DFT results

clean (110) surface of molybdenum, tricarbonyl(trimethylenemethane)ruthenium adsorbed on a full inhibitor layer of butanethiol (bound by BuSH → C4H9S* + ½ H2; 5.9 per nm²), less one molecule per cell,, 1.54 nm² surface unit cell, gas-phase pressure of 10 Pa / transition-state theory on optB88-vdW//r2SCAN+rVV10 (remark: not checked against measurements; with estimated vibrations) / log10 θ_mol,eq (fractional, non-reactive) at 250 °C: -9.1
pristine (100) surface of TiN, bis(cyclopentadienyl)dihydridomolybdenum adsorbed on a full inhibitor layer of bis(dimethylamino)dimethylsilane (bound by SiMe2(NMe2)2 → SiC4H12N* + C2H6N*; 1.1 per nm²), less one molecule per cell,, 1.78 nm² surface unit cell, gas-phase pressure of 10 Pa / transition-state theory on rev-vdW-DF2//r2SCAN+rVV10 (remark: not checked against measurements; with estimated vibrations) / log10 θ_mol,eq (fractional, non-reactive) at 250 °C: 0.0
amorphous Al₂O₃ with 7.2 OH per 100 Å² of surface, butyl(dimethylamino)dimethylsilane adsorbed, 2.22 nm² surface unit cell, gas-phase pressure of 10 Pa / transition-state theory on optB88-vdW//r2SCAN+rVV10 (remark: not checked against measurements; one patch of a glass that a learned potential made; the slab has a lower form) / log10 θ_mol,eq (fractional, non-reactive) at 250 °C: -2.9
bare Ru(0001), butanal adsorbed, 1.01 nm² cell, gas at 10 Pa / transition-state theory on optB88-vdW//r2SCAN+rVV10 (remark: not checked against measurements) / log10 θ_mol,eq (fractional, non-reactive) at 250 °C: -1.6
a-Si₃N₄ surface bearing 4.3 NH₂ groups and 4.3 NH groups per nm², tricarbonyl(trimethylenemethane)ruthenium adsorbed on a full inhibitor layer of dichlorodimethylsilane (bound by SiMe2Cl2 + H* → SiC2H6Cl* + HCl; 2.6 per nm²), less one molecule per cell,, 1.16 nm² surface unit cell, gas-phase pressure of 10 Pa / transition-state theory on ωB97M-V//r2SCAN+rVV10 (remark: not checked against measurements; one patch of a glass that a learned potential made; the slab has a lower form; with estimated vibrations) / log10 θ_mol,eq (fractional, non-reactive) at 250 °C: -8.2
clean (110) surface of tungsten, Mo(CO)6 adsorbed on a full inhibitor layer of aniline (bound by aniline → C6H6N* + ½ H2; 2.0 per nm²), less one molecule per cell,, 1.48 nm² surface unit cell, gas-phase pressure of 10 Pa / transition-state theory on optB88-vdW//r2SCAN+rVV10 (remark: not checked against measurements; the adsorbed molecule has taken so much charge that it has all but reacted; with estimated vibrations) / log10 θ_mol,eq (fractional, non-reactive) at 250 °C: 0.0
amorphous Ta₂O₅ with 4.7 OH per 100 Å² of surface, bis(2,4-dimethylpentadienyl)ruthenium adsorbed, 1.27 nm² surface unit cell, gas-phase pressure of 10 Pa / transition-state theory on ωB97M-V//r2SCAN+rVV10 (remark: not checked against measurements; one patch of a glass that a learned potential made; the slab has a lower form) / log10 θ_mol,eq (fractional, non-reactive) at 250 °C: -1.1
AlN(0001) surface terminated by NH₂ on three quarters of the top Al and by NH₃ on the remaining quarter, Mo(CO)6 adsorbed, 1.00 nm² surface unit cell, gas-phase pressure of 10 Pa / transition-state theory on rev-vdW-DF2//r2SCAN+rVV10 (remark: not checked against measurements; the polar slab has an unscreened field) / log10 θ_mol,eq (fractional, non-reactive) at 250 °C: -10.1